Calculated properties

Formula  Space group  System  Method  eQV_zz/h (⁶⁷Zn) [MHz]  Site spin magnetisation (Voronoi-cell integration) [electrons]
wurtzite ZnO  P63mc  N on O's site next to interstitial H, charge +1, spin 1/2, about Cs symmetry, nucleus: Zn with 3 O at 1.96 to 1.98 Å and 1 N at 1.98 Å, 1.98 Å from the atom with the most spin, mean of 2 alike  DD-PBE0 on HSE06 geometries  4.99  0.011